First-principles data

DD-RSH-CAM predicts that B_{i} in B20 ruthenium monosilicide (remark: this charge state isn't settled) has a nearest-neighbour B–Si distance, charge state +3 of 2.04 Å and a nearest-neighbour B–Si distance, charge state +2 of 2.04 Å.

HSE06 predicts that B on O's site in HfSiO4 (I41/amd) has a nearest-neighbour B–Si distance, charge state -3 of 1.79 Å and an off-centre displacement of the B atom at charge -3 of 0.33 Å.

r²SCAN predicts that B_{i} in zinc-blende Ge0.5Si0.5 (F-43m, No. 216) (remark: this charge state isn't settled) has a nearest-neighbour B–Si distance, charge state -1 of 1.98 Å.

DD-RSH-CAM gives B_{i} in β-molybdenum disilicide a nearest-neighbour B–Si distance, charge state +3 of 1.99 Å, a nearest-neighbour B–Si distance, charge state +2 of 1.97 Å and a nearest-neighbour B–Si distance, charge state +1 of 1.91 Å.